## bare Si(100) slab with p(2×2) dimer buckling, Cl atom (in Cl5Si2; bonded to Si; Cl-Si 2.07 Å; one of 4 alike) of reacted Si2Cl6 (split into Cl5Si2 (on Si) and Cl (on Si)), surface coverage 0.85 nm⁻²
PBEsol ΔSCF on r2SCAN+rVV10 geometries results
remark: not checked against measurements; other products may be lower
ΔEB(Cl 2p3/2) relative to Si-bonded Cl in Si2Cl6 gas: -1.75 eV

## Ir(111), with a quarter layer of O in fcc hollows (2×2), surface O atom (bonded to Ir, and to C and Al of the adsorbate; 0.9 Å above the adsorbate-free surface's top heavy atom) beside reacted AlEt3 (split into C4H10Al (on Ir and O) and C2H5 (on O)), coverage 0.98 per nm²
r2SCAN on r2SCAN+rVV10 geometries results
remark: other products may be lower
net Bader charge of the oxygen atom in the ground state: -1.27 e
O Bader charge (core-hole state, incl. hole charge): -0.79 e

## (120)-oriented twin boundary within monoclinic HfO2
r2SCAN results
remark: a lower structure may exist
distance from the centre of the largest interstitial void to the nearest atomic nucleus: 2.23 Å

## isolated Rb⁰–Bi⁰ atom pair, lowest potential curve found, separated-atom asymptote set to zero
scalar-relativistic LDA results
remark: not checked against measurements; lacks spin-orbit coupling, which matters here
two-body interaction energy at 1.1 Å separation: 187.9 eV
two-body interaction energy at 1.2 Å separation: 126.9 eV
two-body interaction energy at 1.3 Å separation: 86.92 eV
two-body interaction energy at 1.4 Å separation: 60.00 eV
two-body interaction energy at 1.5 Å separation: 41.51 eV
two-body interaction energy at 1.6 Å separation: 28.70 eV